According to r²SCAN, Sc2CoAl4Ge2 (I4/mmm) has a density of states within about 0.4 eV of the Fermi energy of 0.278 states/eV per atom.

At the r²SCAN level, the (100) surface of Sr2CuO2ClBr (I4mm) (5.9 Å film) shows a density of states within about 0.2 eV of the Fermi energy of 0.326 states/eV per atom.

At the HISS level, NpLi<sub>4</sub>O<sub>5</sub> (I4/m) shows a volume of 9.7 A^3/atom.

At the PBEsol level, a slab cut parallel to the (110) plane of AgW<sub>6</sub> (slab thickness ca. 8 Å, Miller indices {521} in the underlying cubic lattice, Ta substitution at the outermost W positions) shows a density of states within about 0.2 eV of the Fermi energy of 0.862 states/eV per atom.

At the r²SCAN level, the Ru<sub>12</sub>W(001) surface (Im-3) (10.7 Å thick film) shows an electron work function of 4.82 eV.

According to LAK, the (110) surface of Pb7S5Se2 (P-1) (8.2 Å film) has an ionization potential (IP) of 4.93 eV.

According to PBEsol, AlRh<sub>3</sub>Ca<sub>2</sub> (R-3m) has a density of states within about 0.4 eV of the Fermi energy of 0.675 states/eV per atom.

At the r2SCAN+SOC level, the AgBaP(11-20) surface (P6<sub>3</sub>/mmc) (11.1 Å thick film) shows an ionization potential (IP) of 3.43 eV.

According to r²SCAN, In<sub>2</sub>AgMnSe<sub>2</sub>S<sub>2</sub> (Fmm2) has a density of states within about 0.4 eV of the Fermi energy of 0.287 states/eV per atom, a degree of spin polarisation around E<sub>F</sub> of -39.91 % and a largest atomic spin magnetic moment of 4.174 μB.

According to SCAN+rVV10, Ir substituting for V in A15 V3Sn (Pm-3n) (1 in 24) (remark: doubtful: it includes the strain energy of another functional's geometry) has an energy of substitution of -1.22 eV.

At the BEEF-vdW level, the (100) surface of AuAg2SiSe4 (I-42m) (5.8 Å film) (remark: doubtful: it includes the strain energy of another functional's geometry) shows a surface formation energy of 0.29 J m⁻².

At the sX-LDA level, the SnCdPbTe<sub>3</sub>(010) surface (Imm2) (12.6 Å thick film) shows a calculated VBM–CBM gap of 0.22 eV.